First-principles data

Formula  Symmetry  Theory  Calculated band gap [eV]
K2PdHgH6  Fm-3m  HSE06  1.58
intermetallic CaPt5Ga2  No. 71  r2SCAN  0.00